DFT results

| Compound | Symmetry | Case | Theory | Remark | Result | observed |
|---|---|---|---|---|---|---|
| rhombohedral Ni2PdCo5 | R3m | - | SOGGA | - | density of electronic states g(E) within roughly 0.2 eV on either side of the Fermi level 1.213 states/eV per atom; near-E_F spin polarization -72.89 %; highest spin moment of any atom 1.739 μB | - |
| tetragonal InMnHf2 | P4/mmm | - | r2SCAN+SOC | - | density of electronic states g(E) within roughly 0.2 eV on either side of the Fermi level 0.319 states/eV per atom | - |
| trigonal Mo3Ru2Nb4 | P-3m1 | - | DFT-HSE06 | - | density of electronic states g(E) within roughly 0.2 eV on either side of the Fermi level 0.424 states/eV per atom | - |
| monoclinic Hf2Zr2Ge3 | C2/m | - | DFT-r2SCAN | - | density of electronic states g(E) within roughly 0.2 eV on either side of the Fermi level 0.460 states/eV per atom | - |
| RhCu4Al5 | C2/m | - | r2SCAN+rVV10 | - | density of electronic states g(E) within roughly 0.2 eV on either side of the Fermi level 0.259 states/eV per atom | - |
| hexagonal CuPdCa2P2 | P-6m2 | +1% equibiaxial strain in (0001) | OFR2 | - | density of electronic states g(E) within roughly 0.2 eV on either side of the Fermi level 0.264 states/eV per atom; E_strained − E_unstrained 2.617 meV per atom; mean in-plane stress (negative in compression) 2.408 GPa | - |
| trigonal Ge3Si2C | P3m1 | - | DFT-PBEsol | - | density of electronic states g(E) within roughly 0.2 eV on either side of the Fermi level 0.140 states/eV per atom | - |
| orthorhombic MnB4 (manganese tetraboride) | Pnnm | - | DFT-r2SCAN | - | density of electronic states g(E) within roughly 0.2 eV on either side of the Fermi level 0.118 states/eV per atom; near-E_F spin polarization -1.11 %; highest spin moment of any atom 0.741 μB | - |
| orthorhombic NiYb2BaO5 | Immm | uniaxial [001] strain of +1.5% | DFT-PBEsol | 4f moments left out | density of electronic states g(E) within roughly 0.2 eV on either side of the Fermi level 0.322 states/eV per atom; near-E_F spin polarization -69.11 %; highest spin moment of any atom 0.879 μB | - |
| HfMnAuRh | F-43m | on the lattice of HfMnIrRh | DFT-r2SCAN | - | density of electronic states g(E) within roughly 0.2 eV on either side of the Fermi level 0.564 states/eV per atom; mean Fermi velocity ⟨v_F⟩ 6.148 10⁵ m/s; near-E_F spin polarization -17.55 %; highest spin moment of any atom 4.065 μB | - |
| tetragonal MnHfSb | P4/nmm | - | DFT-HSE06 | - | density of electronic states g(E) within roughly 0.2 eV on either side of the Fermi level 0.222 states/eV per atom | - |
| trigonal Zr6N | P-31m | ε = +1% along [11-20], all other strain components zero | DFT-r2SCAN | - | density of electronic states g(E) within roughly 0.2 eV on either side of the Fermi level 0.770 states/eV per atom; E_strained − E_unstrained 1.158 meV per atom; applied uniaxial stress (σ > 0 for tension) 1.877 GPa | - |
| D1a Ni4W | - | +3% (110) biaxial strain, out-of-plane dimension fixed | DFT-r2SCAN | - | density of electronic states g(E) within roughly 0.2 eV on either side of the Fermi level 0.955 states/eV per atom; E_strained − E_unstrained 33.66 meV per atom; mean in-plane stress (negative in compression) 14.95 GPa | - |
| Mn2Co3NiAu2N | Fmm2 | -0.75% biaxial strain in the (001) plane | r2SCAN+rVV10 | - | density of electronic states g(E) within roughly 0.2 eV on either side of the Fermi level 0.575 states/eV per atom; near-E_F spin polarization -27.22 %; highest spin moment of any atom 3.349 μB | - |
| tetragonal Nb2Ge | I4/mmm | - | DFT-r2SCAN | - | density of electronic states g(E) within roughly 0.2 eV on either side of the Fermi level 0.505 states/eV per atom; mean Fermi velocity ⟨v_F⟩ 4.725 10⁵ m/s; shear modulus (VRH average) 89.46 GPa; isotropic Young's modulus in the Voigt–Reuss–Hill (VRH) scheme 230.2 GPa; C11 279.3 GPa; C12 130.1 GPa | - |
| cubic Pt3Ta | Pm-3m | - | DFT-HSE06 | - | density of electronic states g(E) within roughly 0.2 eV on either side of the Fermi level 0.893 states/eV per atom; mean Fermi velocity ⟨v_F⟩ 3.553 10⁵ m/s | - |
| A15 CoV3 | - | ε = +3% along [110], all other strain components zero | DFT-r2SCAN | doubtful: the average over energy may be far from the value at the Fermi level itself, and can even change the other way | density of electronic states g(E) within roughly 0.2 eV on either side of the Fermi level 0.678 states/eV per atom | - |
| tetragonal AgPd3Sc2 | P4mm | +1% equibiaxial strain in (001) | r2SCAN+rVV10 | - | density of electronic states g(E) within roughly 0.2 eV on either side of the Fermi level 0.562 states/eV per atom | - |
| hexagonal HfTe2 (hafnium ditelluride) | P6_3mc | - | HSEsol | - | density of electronic states g(E) within roughly 0.2 eV on either side of the Fermi level 0.129 states/eV per atom | - |
| rock-salt NbC | Fm-3m | - | DFT (LDA) | - | density of electronic states g(E) within roughly 0.2 eV on either side of the Fermi level 0.361 states/eV per atom; mean Fermi velocity ⟨v_F⟩ 8.113 10⁵ m/s; shear modulus (VRH average) 216.6 GPa; isotropic Young's modulus in the Voigt–Reuss–Hill (VRH) scheme 534.0 GPa; C11 730.0 GPa; C12 134.3 GPa | shear modulus 188 GPa (B1, 300 K), Young's modulus 580 GPa, C11 620 GPa (rock salt, single crystal), C12 200 GPa (rock salt, single crystal) |
| orthorhombic CuLi7 | Fmmm | - | DFT (LDA) | - | density of electronic states g(E) within roughly 0.2 eV on either side of the Fermi level 0.451 states/eV per atom | - |
| trigonal PtSnNbS6 | P3m1 | +3.38% [1-100]/[11-20] shear strain | MS-PBEl | - | density of electronic states g(E) within roughly 0.2 eV on either side of the Fermi level 0.253 states/eV per atom | - |
| Au4CuBi4 | I-42m | - | v2-sregTM | - | density of electronic states g(E) within roughly 0.2 eV on either side of the Fermi level 0.468 states/eV per atom | - |
| trigonal Ta2MoSe3Te3 | P3m1 | constrained to the MoPt2Se3Te3 lattice | LDA+SOC | - | density of electronic states g(E) within roughly 0.2 eV on either side of the Fermi level 0.733 states/eV per atom | - |
| rhombohedral In2Ga2Co3 | R-3m | +1.5% equibiaxial strain in (10-10) | N12 | - | density of electronic states g(E) within roughly 0.2 eV on either side of the Fermi level 0.879 states/eV per atom | - |
| Hf5Fe4Ge | P4/mmm | - | vdW-DF3-opt2 | - | density of electronic states g(E) within roughly 0.2 eV on either side of the Fermi level 0.485 states/eV per atom | - |
| monoclinic VNb4TaC3 | Cm | - | DFT-HSE06 | - | density of electronic states g(E) within roughly 0.2 eV on either side of the Fermi level 0.273 states/eV per atom | - |
| cubic AlNiTi6 | Pm-3 | +0.5% equibiaxial strain in (001) | DFT-PBEsol | - | density of electronic states g(E) within roughly 0.2 eV on either side of the Fermi level 1.369 states/eV per atom; E_strained − E_unstrained 0.519 meV per atom; mean in-plane stress (negative in compression) 1.077 GPa | - |
| tetragonal AuIr2Zr | P4/mmm | - | revTPSS | - | density of electronic states g(E) within roughly 0.2 eV on either side of the Fermi level 0.753 states/eV per atom; mean Fermi velocity ⟨v_F⟩ 3.372 10⁵ m/s | - |
| rhombohedral WTa3O6 | R3 | - | DFT-r2SCAN | - | density of electronic states g(E) within roughly 0.2 eV on either side of the Fermi level 0.549 states/eV per atom | - |
| Ta3Co5 | Cmmm | - | LDA (VWN) | - | density of electronic states g(E) within roughly 0.2 eV on either side of the Fermi level 0.931 states/eV per atom | - |
| tetragonal Rh2MnTi | P4/mmm | - | DFT-PBEsol | not the ground state | density of electronic states g(E) within roughly 0.2 eV on either side of the Fermi level 0.791 states/eV per atom; mean Fermi velocity ⟨v_F⟩ 3.454 10⁵ m/s; near-E_F spin polarization 8.18 %; highest spin moment of any atom 3.415 μB; E_MCA (positive: easy axis, negative: easy plane) 0.008 meV per atom; magnetocrystalline anisotropy energy per unit volume (positive values favor an easy axis) 0.088 MJ/m³ | - |